Calculated properties

compound & symmetry & system & functional & remark & result \\
\hline
AuPbCl₃ (gold lead chloride) & Pm & - & HSE06+BSE & - & lowest direct exciton binding energy 1.161 eV; energy of the lowest optically active exciton 3.532 eV; refractive index at λ = 589 nm from the Bethe–Salpeter equation 2.200 \\
ScBi₂S₄Br & C2/m & - & PBEsol & doubtful: it relaxed to a cell whose proportions differ from the given one's by over 8% & compression modulus 44 GPa \\
SrAgI₆ (strontium silver iodide) & P1̄ & - & PBEsol & - & theoretical E_gap 0.00 eV \\
Ag2ZnGeS3Te & Cm & - & HSE06 & - & volume per atom 23.7 Å³/atom \\
V₃Ge₂Sn & Imm2 & - & revTPSS & doubtful: it includes the strain energy of another functional's geometry & formation energy 0.18 eV per atom \\
K₆Hg₃O (potassium mercury oxide) & C2/m & - & HSE03 & - & volume per atom 39.4 Å³/atom \\
hexagonal MnCoGe & P63/mmc & +3% uniaxial strain along [11-20] & r²SCAN & - & volume per atom 12.9 Å³/atom \\
AgBaIrH₆ (silver barium iridium hydride) & F4̄3m & - & RPA@r2SCAN & - & formation energy -0.28 eV per atom \\